DFT results

At the PBEsol on HSE06 geometries level, interstitial C (charge +2; 2.3 Å into the 4H-SiC from the interface at the C face (000-1) of 4H-SiC; nearest its centre are C at 0.0 Å, C at 1.3 Å and C at 1.3 Å) in a stack of SiO2 on polar 4H-SiC surfaces (remark: atoms' shifts narrowly missed their lab check; one small model of the interface) shows a defect-induced initial-state C 1s binding-energy shift for one atom 1.3 Å from the defect center (lower-valued of 2 site types at that distance) of 0.87 eV, an initial-state ΔBE(C 1s) due to the defect (single atom, higher ΔBE of 2 site types 1.3 Å from defect center) of 2.75 eV, an initial-state shift in the 2p binding energy of one silicon atom caused by the defect centered 2.2 Å away of 1.92 eV, an initial-state ΔBE(Si 2p) due to the defect (avg. of 2 atoms, 2.4 Å from defect center) of 1.42 eV, an initial-state shift in the 2p binding energy of one silicon atom caused by the defect centered 2.6 Å away of 1.47 eV and a defect-induced initial-state C 1s binding-energy shift for one atom 2.7 Å from the defect center (lower-valued of 2 site types at that distance) of 0.83 eV.